HfO2 (space group Pca21) by r2SCAN meta-GGA -> mass per unit volume 10.47 g/cm³, formation energy ΔEcp relative to the most competing phases 20 meV/atom, cohesive energy Ec 7.80 eV per atom; vs measured: HfO2 (monoclinic, P21/c): cohesive energy 7.81 eV per atom (atomization enthalpy at 298 K, thermochemical cycle); HfO2 (phase not stated): density 10 g/cm³
tetragonal Nb4N3, compare: mixture by BEEF-vdW -> BEEF-vdW formation energy -0.917 eV per atom, σ(ΔEf) over the BEEF-vdW ensemble 0.184 eV per atom, ensemble spread of the energy of decomposition into competing phases 23 meV/atom, share of ensemble functionals that energetically favor it over the mixture of competing phases 0.0 %